Calculated properties

Crystal	Space group	Case	Functional	Mean outward shift of the defect site's first shell of neighbours [Å]	Largest shift of a host atom [Å]
ZrNbF₆	Fm3̄m	neutral point defect V_F, supercell size: 32 atoms	PBE	-0.579	0.662
perovskite CsCdF₃	-	neutral point defect V_Cd, supercell size: 40 atoms	r2SCAN	0.169	0.169
In3Ga4As3Sb4	Cm	neutral In-on-As antisite (next to 4 Ga), 42-atom cell	PBE	0.106	0.157
pyrite-type ZnSe₂	-	neutral point defect V_Se, supercell size: 24 atoms	PBEsol	0.072	0.256
CuGaSTe	R3m	neutral point defect Te_S, supercell size: 28 atoms	PBEsol	0.233	0.252
Zn₃SSeTe	P3m1	neutral point defect V_Zn (next to 1 S and 3 Se), supercell size: 36 atoms	r2SCAN	-0.049	0.163
SnSi₄CGe₄	Cm	neutral point defect V_Si (site 3 of 4), supercell size: 30 atoms	PBEsol	-0.531	1.826
WMoSi₄	Pmmn	neutral point defect V_Mo, supercell size: 24 atoms	PBE	-0.050	0.068
InAlS3	P63/mmc	neutral S vacancy (3-fold site), 30-atom cell	PBEsol	0.011	0.580
Ir₄ZnAlB₄	C2/m	neutral point defect V_B (site 1 of 2), supercell size: 30 atoms	PBEsol	-0.012	0.080
PtPd2NiSi4	Pm	neutral Pt vacancy (site 1 of 2), 32-atom cell	PBEsol	-0.111	0.277
SnC	P63mc	neutral Sn vacancy (site 1 of 2), under +0.8% of biaxial strain in the (0001) plane, 32-atom cell	PBEsol	0.211	0.228